{"compound": "orthorhombic IrTl2SbO8", "space_group": "Cmmm", "method": "MACE-MPA-0 (machine-learned potential)", "remark": "without LO-TO splitting", "highest zone-center phonon frequency [cm-1]": 628}
{"compound": "monoclinic MgBe2S3", "space_group": "Cc", "method": "PET-MAD-S 1.6 (machine-learned potential)", "volume [Å³/atom]": 16.9}
{"compound": "tetragonal NaF5", "space_group": "I41/amd", "system": "20 GPa", "method": "PBEsol", "median energy of the optical transitions [eV]": 1.292}
{"compound": "monoclinic MoW5Ir4Ni2", "space_group": "Cm", "system": "ε_biax = -2.4% in the (001) plane", "method": "SOGGA", "density of states within about 0.4 eV of the Fermi level [states/eV per atom]": 0.715}